Task: estimate the QSGW with the vertex result for CdGeIn2N4 in I-42m, no. 121.
Answer: E_g (QSGW with vertex corrections) 1.59 eV and vertex-corrected QSGW direct band gap 1.59 eV